Computed values

Calculations on Br_Cl (1-fold site) in zirconium(IV) chloride [P-1, triclinic] (site fraction 1/24) with PBE0 yield a calculated widest gap near the Fermi level of 5.217 eV and a calculated gap between filled and empty levels of 5.217 eV.

Calculations on Bi_Te in rock-salt lead(II) telluride (site fraction 1/16) with GGA-PBEsol (remark: doubtful) yield a substitution energy of 1.32 eV.

Calculations on Ta_Zr in C15 ZrFe2 [Fd-3m, cubic] (12.5% Ta-doped) with DFT-LDA yield a density of states within about 0.4 eV of the Fermi level of 1.224 states/eV per atom, a spin polarisation near the Fermi level of -16.37 %, a net spin moment of the cell of 19.41 μB and a largest spin moment on one atom of 1.399 μB.

With PBE+D3(BJ), we obtain for the (0 1 0) facet of La2OS2 [Pnma, orthorhombic] (film thickness 8.1 Å) a calculated smallest direct gap of 2.230 eV.

Calculations on Cd2NF [R-3m, rhombohedral] with DFT-LDA (remark: doubtful) yield a density of states within about 0.4 eV of the Fermi level of 0.129 states/eV per atom.

Calculations on the (11-20) surface of TaCu [P-6m2] (8.4 Å film) with GGA-PBE yield a surface energy of 1.97 J/m2.

With SevenNet-0 (machine-learned potential), we obtain for the (0 0 1) facet of ordered Ge0.5Si0.5O2 [P21, monoclinic] (film thickness 7.0 Å) a surface energy of 1.44 J/m2.

With MACE-MPA-0 (machine-learned potential), we obtain for Bi substituting for Sb in α-Cs3Sb2Cl9 [P321] (1 in 4) a substitution energy of -0.45 eV.

Calculations on the (0 0 1) facet of orthorhombic strontium hydride (film thickness 10.8 Å) with r²SCAN yield a distance between the film's outermost nuclei of 9.474 Å and a shortest distance between two atoms of 2.390 Å.

With GGA-PBEsol, we obtain for the (0 0 1) facet of fcc lanthanum (film thickness 20.4 Å) a work function of 2.90 eV. As measured, La (A3 (hexagonal), P63/mmc) has a work function of 3.3 eV (thermionic emission).

With r²SCAN+D3(BJ), we obtain for V_P^{0} in In3AlP3As [R3m, rhombohedral] (32-atom supercell) a largest spin moment on one atom of 0.155 μB.

With r²SCAN, we obtain for LaTiO3 [I4/mcm] an energy of formation of -3.50 eV/atom.

With GGA-PBE, we obtain for As_C in a sheet of carbon (site fraction 1/54) a lattice constant a of 2.469 Å, a height between the outermost atoms of 1.819 Å, a mean distance from the doped site to its 3 nearest neighbours of 1.918 Å and a change in area per atom of 0.180 %.

Calculations on Sb_Ge in SnGe2SiO8 [C2, monoclinic] (site fraction 1/4) with MACE-MPA-0 (machine-learned potential) yield a substitution energy of 1.82 eV.

Calculations on the (11-20) facet of ordered In0.5Al0.5Sb [R3m, rhombohedral] (film thickness 6.7 Å) with GGA-PBEsol yield an electron affinity of 4.74 eV.

Calculations on the (0 0 1) facet of ordered W0.6Mo0.4 [C2/m, monoclinic] (film thickness 5.0 Å) with GGA-PBEsol yield a surface energy of 3.68 J/m2.

Calculations on a sheet of Sn2S3Se with GGA-PBEsol yield an ionization energy of 6.21 eV.

With SevenNet-l3i5 (machine-learned potential), we obtain for In4PAs3 [Amm2] an elastic Debye temperature of 232.9 K.

With GGA-PBE, we obtain for V_F^{0} in LiF2H [R-3m, rhombohedral] (-2% biaxial strain in the (0001) plane of the ordered structure, 32-atom supercell) a net spin moment of the cell of 1 μB.

Calculations on Al5InN3P3 [P31m, trigonal] with GGA-PBE yield an energy of formation of -0.48 eV/atom.

With r²SCAN+D3(BJ)-ATM, we obtain for V_O^{0} in corundum-type indium(III) oxide (40-atom simulation cell, O-rich chemical potentials) a defect formation energy of 4.28 eV.

With GGA-PBEsol, we obtain for Ta2NbC3 [I4/mmm, tetragonal] a volume of 11.0 Å³/atom.

Calculations on Pb_Ga (site 2 of 2) in InGaAlAs3 [Cm, monoclinic] (site fraction 1/6) with GGA-PBE yield a calculated widest gap near the Fermi level of 0.212 eV and a calculated gap between filled and empty levels of 0.000 eV.

With HSE, we obtain for V_Sb^{0} in pyrochlore cadmium pyroantimonate (44-atom supercell) a calculated widest gap near the Fermi level of 1.010 eV, a calculated gap between filled and empty levels of 0.285 eV, a net spin moment of the cell of 5 μB and a largest spin moment on one atom of 0.768 μB.